crystal	space group	functional	remark	formation energy per atom [eV atom⁻¹]
MgAsTe2Br	C2/m	AM05	-	-0.6
ordered GaP0.5Sb0.5	P3m1	SCAN+rVV10	doubtful: it includes the strain energy of another functional's geometry	-0.2
CuBi3SiSe7	P6_3	MS-B86bl	doubtful: it includes the strain energy of another functional's geometry	-0.3
MgAs2P2	P2_1/c	DFT-PBEsol	-	-0.2